{"formula": "ReW2B2C2", "sg": "P63mc", "xc": "r²SCAN", "energy of formation [eV per atom]": -0.23}